Computed values

Formula & Symmetry & Theory & Density [g/cc] & Energy relative to competing phases [meV/atom] & D(EF) [per eV per atom] \\
\hline
RhOsSc₂ & Fm3̄m & GGA-PBEsol & 9.90 & 23 & 0.48 \\